Q: What does r²SCAN give for cubic Bi8 Fe1 Ni7 Y8 in F4̄3m?
A: The heat of formation is -0.68 eV atom⁻¹.

Task: estimate the r²SCAN result for Sc2Ir5GaB2 in P4/mbm.
Answer: incompressibility 250 GPa

Task: estimate the r²SCAN result for orthorhombic Ge1 Rh1 Sc1 in Pnma.
Answer: crystal elongation from the Wulff construction 1.06, flatness of the Wulff polyhedron 1.1, surface area fraction of the dominant form on the equilibrium crystal shape 25 %, average surface energy γ_avg of the Wulff particle 1.604 J m-2, ΔE_f (5 nm particle) -0.840 eV atom⁻¹ and sphericity (Wulff construction) 0.94

Task: estimate the r²SCAN result for Sc2S in R-3m.
Answer: average surface energy γ_avg of the Wulff particle 0.858 J m-2, surface area fraction of the dominant form on the equilibrium crystal shape 88 %, flatness of the Wulff polyhedron 1.01, crystal elongation from the Wulff construction 1, sphericity (Wulff construction) 0.83 and ΔE_f (5 nm particle) -1.210 eV atom⁻¹

Task: estimate the r²SCAN result for a (221) slab of Heusler Rh₂NiSn.
Answer: specific surface energy 1.84 J m-2

Task: estimate the r²SCAN result for a (112̄0) slab of trigonal Mo3 Ta4 W2 in P3̄m1 (remark: on (11−20), O next to Ta, H to Mo and Ta).
Answer: r2SCAN activation energy for dissociation of adsorbed H₂O 0.27 eV and r2SCAN transition-state energy for H₂O dissociation -0.442 eV

Task: estimate the r²SCAN result for Ti2RuAl in P4/mmm (remark: the magnetic order is undecided).
Answer: total magnetic moment per atom 0.00 Bohr magnetons per atom

Q: What does r2SCAN+rVV10 give for tetragonal Al1 In1 Ra1 Se4 in P4/nbm?
A: The minimum CB to CB+1 separation ΔE_min around the CBM is 1.80 eV, the effective electron mass m_n* in the direction of lowest mass is 0.22 m_e, the maximum directional electron effective mass is 0.42 m_e, the abs(E_c↑ − E_c↓) is 0.00 eV, the energy of the next band above the CBM at the same k-point, relative to the CBM is 2.02 eV and the minimum VB1–VB2 splitting over states near the VBM is 0.00 eV.